We ran DFT (PBEsol) on a (010)-oriented surface of Co3IrRu (No. 44) (3.5 Å film) and found that its work function φ is 4.98 eV.
When a (010)-oriented surface of Co2RhSc3Ge3 (No. 38) (5.5 Å film) is calculated with r2SCAN meta-GGA, the work function φ is 3.44 eV.
We ran r²SCAN+SOC on a (11-20)-oriented surface of BiSnIn2Au (No. 156) (9.0 Å film) and found that its work function φ is 4.14 eV.
We ran r²SCAN+SOC on the (110) surface of TiTa2 (I4/mmm) (13.9 Å film) and found that its work function φ is 4.74 eV.
When a (10-10)-oriented surface of Bi2BaLi4 (No. 166) (4.2 Å film) is calculated with DFT-LDA (remark: doubtful: the cells may differ in a second way, such as a distortion that only some of them made, so their differences needn't come from the stated change), the work function φ is 2.71 eV.
We ran TM on a (100)-oriented surface of Al2Zn2Mg (No. 139) (11.6 Å film) and found that its work function φ is 4.33 eV.
We ran vdW-DF-cx on a (100)-oriented surface of InZrSc2 (No. 139) (13.1 Å film) and found that its work function φ is 3.52 eV.
We ran r²SCAN+SOC on a (100)-oriented surface of SnRh2Y (No. 139) (11.1 Å film) and found that its work function φ is 3.63 eV.
We ran v2-sregTM on a (11-20)-oriented surface of PtPdGe (No. 156) (8.1 Å film) and found that its work function φ is 4.83 eV.
We ran SCAN+rVV10 on a (110)-oriented surface of TiZr2Mg2 (No. 139) (8.5 Å film) and found that its work function φ is 3.69 eV.
When the (100) surface of MgNi6In5 (C2/m) (13.1 Å film) is calculated with DFT (PBEsol), the work function φ is 4.61 eV.
We ran DFT (PBEsol) on a (001)-oriented surface of Sn5AuP4 (No. 139) (13.8 Å film) and found that its work function φ is 4.09 eV.